Q: What does r2SCAN with the coupling to phonons give for Sr₂CaRh (Cmcm)?
A: The Sommerfeld coefficient γ (r2SCAN, SOC-corrected where applicable) is 7.03 mJ/(mol K²).

Task: estimate the r2SCAN result for BiS₂ (C2/m).
Answer: r2SCAN electron-phonon coupling constant λ at a doping of 0.05 electrons per atom 0.93, r2SCAN logarithmically averaged phonon energy ħω_log with 0.05 added electrons per atom 10.3 meV, r2SCAN-based critical temperature for superconductivity in anisotropic theory under n-type doping of 0.05 electrons per atom 7.7 K and r2SCAN superconducting T_c for n-type doping of 0.05 electrons/atom 7.1 K

Q: What does r2SCAN give for ordered In₀.₅Ga₁.₅O₃ (Cm)?
A: The maximum thickness-mode coupling k_t² for longitudinal bulk acoustic waves is 17.7 %, the highest longitudinal piezoelectric charge constant is 20.7 pC/N, the largest e_33 over all crystal orientations is 1.96 C/m², the maximum effective transverse piezoelectric coefficient e31,f is 2.28 C/m², the maximum longitudinal piezoelectric voltage coefficient is 130.9 mV m/N and the (e31,f²/ε)_max is 28.6 GPa.

Task: estimate the r2SCAN result for Ag₃Hg₂In₃Te₈ (P-4).
Answer: shear modulus G 14 GPa and Young's modulus 38 GPa

In the lab, Ta2C (hexagonal) shows a band gap of 0 eV (metallic, no gap).
Task: estimate the r2SCAN result for Ta2C (Pbcn).
Answer: theoretical band gap E_g 0.00 eV

Q: What does r2SCAN give for B11 TiCu?
A: The λ_ep⟨(ħω)²⟩ with the r²SCAN functional is 183 meV² and the logarithmic moment ω_log of the Eliashberg spectral function at the r2SCAN level is 20.0 meV.

Q: What does PBEsol, with the gap widened to HSE06's give for ordered MgSnAs₁.₅P₀.₅ (C2)?
A: The high-frequency dielectric constant with the band gap corrected to the HSE06 value is 9.2 and the ε_static (E_g widened to the HSE06 value) is 11.7.

Task: estimate the PBEsol result for sulvanite Cu3NbTe4 (P-43m) (temperature: 300).
Answer: phonon thermal conductivity κ_ph in the best heat-conducting direction at 300 K (Boltzmann transport, PBEsol functional) 5.53 W/m-K, directionally averaged isotopically pure lattice thermal conductivity κ_lat at 300 K from the Boltzmann transport equation with the PBEsol functional 5.63 W/m-K, τ_4ph⁻¹/τ_tot⁻¹ of heat-carrying modes (300 K, BTE, PBEsol) 10.4 %, Λ_50 (PBEsol phonon BTE, 300 K) 78.3 nm, phonon thermal conductivity in the a direction at 300 K from the BTE with PBEsol force constants 5.53 W/m-K and b-axis lattice thermal conductivity κ_lat at 300 K (PBEsol, phonon BTE) 5.53 W/m-K